formula; symmetry; method; result
CrCoSi; No. 62; r²SCAN; "gap slope with pressure 15.1 meV/GPa; calculated gap slope with log volume -2.52 eV; calculated least direct gap slope with log volume -3.12 eV; log moment slope with log volume 1.43; hydrostatic bulk modulus 167 GPa"
SrCuAu4In2; R-3m; r²SCAN; volume 21 Å³ per atom